DFT results

## zinc-blende GaAs (space group F-43m), neutral As-on-Ga antisite, 32-atom cell, As-rich
DFT (PBEsol) results
E_f: 1.4 eV

## Lu3GaO6 (space group R-3)
DFT (PBEsol) results
V/N: 13 A^3/atom

## ordered Ge0.5Sn0.5O2(010) surface (space group Cmmm), 10.0 Å film
DFT (PBE) results
surface energy σ: 1.0 J m-2

## fluorite-type NiSi2(111) surface, 12.4 Å film
LDA (VWN) results
remark: doubtful: it includes the strain energy of another functional's geometry
surface energy σ: 1.3 J m-2